r2SCAN predicts that a Zn atom (bonded to 4 O; 3.95 Å from the defect) at an O vacancy holding one H (charge -1; as H on metal; the missing O was bonded to 2 Ga and 1 Zn; nearest metals Ga at 1.6 Å, Zn at 1.7 Å, Ga at 2.1 Å, Ga at 3.1 Å and Zn at 3.5 Å) in melt-quenched amorphous InGaZnO4 (quench rate 3 K/ps) (remark: such values missed their lab check; a learned potential made the glass; it may ionize in a larger cell; metals trap two of the electrons, and in HSE06 such forms are almost never as stable as charge +1) has a zinc-67 quadrupolar coupling C_Q of 36.8 MHz and a η (EFG) of 0.12.